formula & system & method & remark & overall reaction energy per removed atom [eV] \\
\hline
F-terminated m-HfO2(-111) (18.3 F nm⁻²) & reaction Hf* + 4 F* + 3 Ga(NMe2)3(g) → Hf vacancy + HfF(NMe2)3(g) + 3 GaF(NMe2)2(g) at a top Hf atom (originally bonded to 6 F; already out on the surface, 6.3 Å from its lattice site), on a reconstructed surface, cell area 1.31 nm² & r²SCAN+rVV10 & this method missed its lab check on which materials etch; the last uptake includes an O atom's return to its site; the surface has many rebuilt forms, and lower ones may exist; the surface is metastable, as it has a lower form & 3.84 \\